Calculations on SrTiGe (space group P4/nmm) with SevenNet-0 (machine-learned potential) (remark: doubtful: it relaxed to a cell whose proportions differ from the given one's by over 8%) yield a bulk modulus of 21 GPa.
With HSE06, we obtain for CdCrF₆In (space group P312) a bulk modulus of 31 GPa.
With HSE06, we obtain for epsilon-Fe2N-type CV₂ a bulk modulus of 284 GPa.
Calculations on CuLiSc₂Se₄ (space group I4̄2m) with PBEsol yield a bulk modulus of 47 GPa.
With MACE-MPA-0 (machine-learned potential), we obtain for Zn2SnSiAs3P (space group P1) a bulk modulus of 69 GPa.
With LDA, we obtain for KNa₂P (space group Fm3̄m) a bulk modulus of 29 GPa.
Calculations on In4BiN3 (space group P-43m) with PBEsol yield a bulk modulus of 89 GPa.
With rigid-ion Morse (force field), we obtain for ZnSnO3 (space group R32) a bulk modulus of 160 GPa.
With PBEsol, we obtain for Be2Ge2P3Sb (space group C2) a bulk modulus of 80 GPa.
With HSE06, we obtain for AlCuLiSc (space group F4̄3m) a bulk modulus of 81 GPa.
With PBEsol, we obtain for Ca4MgAg (space group P4/mmm) a bulk modulus of 25 GPa.
With MACE-MPA-0 (machine-learned potential), we obtain for CsSSe₂V (space group P1̄) a bulk modulus of 12 GPa.
With PBEsol, we obtain for GeIn₄O₈Zn (space group R3m) a bulk modulus of 136 GPa.
Calculations on GeIrLaN (space group P4/nmm) with PBEsol yield a bulk modulus of 157 GPa.
With rVV10, we obtain for Cu₂Te₄V (space group P4̄2m) a bulk modulus of 25 GPa.
Calculations on Ba₆Ge₃PbSn₂ (space group C2) with PET-OMat-S (machine-learned potential) yield a bulk modulus of 27 GPa.
With Stillinger-Weber (force field), we obtain for S₂TeZn₃ (space group I4̄m2) a bulk modulus of 90 GPa.
Calculations on AsPSr₂Zn (space group Cmc2₁) with PBEsol yield a bulk modulus of 50 GPa.
With HISS, we obtain for CoCrPd₂ (space group P4/mmm) (remark: doubtful: it relaxed to a cell whose proportions differ from the given one's by over 8%) a bulk modulus of 128 GPa.
Calculations on CdHg₂Se₅Zn₂ (space group Imm2) with Stillinger-Weber (force field) yield a bulk modulus of 57 GPa.
Calculations on CdYZn₄ (space group P6/mmm) with PBEsol yield a bulk modulus of 78 GPa.
Calculations on LiOsPbTa (space group F4̄3m) with WC yield a bulk modulus of 172 GPa.
With SevenNet-l3i5 (machine-learned potential), we obtain for AsMg₂O₆Sb (space group R3̄) a bulk modulus of 120 GPa.
With PBEsol, we obtain for Ag₃Ba₂Ga (space group Pmm2) a bulk modulus of 38 GPa.
With AM05, we obtain for CuHg2GaSe4 (space group I-4) a bulk modulus of 57 GPa.
Calculations on Sc6Al2CN (space group Fm-3m) with PET-OMAD-S (machine-learned potential) yield a bulk modulus of 102 GPa.
With PBEsol, we obtain for Cd₂Na₂SnTe₄ (space group C2/m) a bulk modulus of 21 GPa.
Calculations on Au₄BiSb₃Sr₄ (space group P4̄3m) with MACE-MPA-0 (machine-learned potential) yield a bulk modulus of 47 GPa.
With rev-vdW-DF2, we obtain for Sc2O2BrI (space group P4mm) a bulk modulus of 41 GPa.
Calculations on CdCsP (space group P6₃/mmc) with PET-OMAD-S (machine-learned potential) yield a bulk modulus of 26 GPa.
With PBEsol, we obtain for Hf₃O₈Zr (space group Pm) a bulk modulus of 253 GPa.
With MACE-MPA-0 (machine-learned potential), we obtain for Cu4SO3 (space group I-42m) a bulk modulus of 114 GPa.